MoMgBa2O6 in Fm-3m, #225 | r2SCAN with independent particles and HSE06's gap | independent-particle electronic dielectric constant: 4.82 | constringence: 17.0 | polarization anisotropy of the absorption onset: 0.00 eV | maximum theoretical power conversion efficiency (PCE) of a solar absorber layer 500 nm thick: 0.5 % | optical absorption coefficient α at 589 nm: 0.00 per μm
AuCsBr2Cl in I4/mmm, #139 | r2SCAN+rVV10 with independent particles and HSE06's gap | independent-particle electronic dielectric constant: 11.07 | polarization anisotropy of the absorption onset: 0.88 eV | optical absorption coefficient α at 589 nm: 42.37 per μm
Zn6Ge3Se5S7 in Cm | r2SCAN with independent particles and HSE06's gap | independent-particle electronic dielectric constant: 5.91 | constringence: 12.7 | polarization anisotropy of the absorption onset: 0.05 eV | maximum theoretical power conversion efficiency (PCE) of a solar absorber layer 500 nm thick: 3.0 % | optical absorption coefficient α at 589 nm: 0.00 per μm
SrGeTeS in Pmn21 | an independent-particle absorption spectrum (r2SCAN, shifted to HSE06's gap) | independent-particle electronic dielectric constant: 13.90 | static birefringence Δn (IPA): 1.167 | n(0) (IPA): 3.73 | polarization anisotropy of the absorption onset: 0.32 eV | theoretical absorption onset offset E_onset − E_g: 0.03 eV
ilmenite-type SnTiO3 in R-3, #148 | r2SCAN with independent particles and r2SCAN's gap | independent-particle electronic dielectric constant: 5.54 | polarization anisotropy of the absorption onset: 0.50 eV
cubic perovskite CdCsF3 in Pm-3m, #221, gap: own, wavelength: 589, thickness: 500 | r2SCAN with independent particles and r2SCAN's gap | independent-particle electronic dielectric constant: 2.61
Ca3BiSb in R-3 | r2SCAN with independent particles and r2SCAN's gap | independent-particle electronic dielectric constant: 8.13 | polarization anisotropy of the absorption onset: 0.31 eV
MgP4 in P21/c, #14 | r2SCAN+rVV10 with independent particles and HSE06's gap | independent-particle electronic dielectric constant: 9.15 | polarization anisotropy of the absorption onset: 0.67 eV | maximum theoretical power conversion efficiency (PCE) of a solar absorber layer 500 nm thick: 19.5 % | optical absorption coefficient α at 589 nm: 2.34 per μm
LiZnN in F-43m | r2SCAN with independent particles and rev-vdW-DF2's gap | independent-particle electronic dielectric constant: 7.06 | polarization anisotropy of the absorption onset: 0.00 eV
MgCaSi in Pnma, #62 | r2SCAN with independent particles and r2SCAN's gap | independent-particle electronic dielectric constant: 16.51 | polarization anisotropy of the absorption onset: 0.41 eV
R-Nb2O5 | r2SCAN with independent particles and HSE06's gap | independent-particle electronic dielectric constant: 4.49 | constringence: 25.1 | polarization anisotropy of the absorption onset: 0.27 eV | optical absorption coefficient α at 589 nm: 0.00 per μm
Tl2P2S6 in Immm | r2SCAN with independent particles and optB86b-vdW's gap | independent-particle electronic dielectric constant: 7.11 | polarization anisotropy of the absorption onset: 0.25 eV